DD-PBE0 on HSE06 geometries run on InGaZnO4 (space group P2/m), Li on Zn's site next to N on O's site, Ga and Zn ordered in rows, charge -1, spin 1/2, on the O site with 2 Ga and 2 Zn at a mean 2.03 Å, about Cs symmetry, nucleus: Ga with 4 O at 1.88 to 2.09 Å and 1 N at 1.90 Å, 1.9 Å from the atom with the most spin, mean of 2 alike (remark: the isotropic part lacks core polarization) finished: gallium-69 contact hyperfine constant = -132 MHz, axial hyperfine coupling constant b of ⁶⁹Ga (with A∥ = a + 2b) = 1.49 MHz
ωB97M-V//r2SCAN+rVV10 run on amorphous SiO2 surface with an OH density of 4.1 nm⁻², etch step (*O)3Si(OH) + HCl(g) → (*O)2SiCl(OH) + *OH (HCl breaking the Si-O back bond), 1.45 nm² cell, Si site starting with 1.60, 1.63, 1.64 and 1.64 Å bonds to O (remark: not checked against measurements; one patch of a glass that a learned potential made; one site of one small amorphous model; the surface is metastable, as it has a lower form) finished: adsorption energy of the reactant in the initial state, negative when bound = -0.33 eV, reaction energy from the separated reactants to the product = -0.50 eV, product energy relative to the isolated reactants, at the most favourable site found = -1.07 eV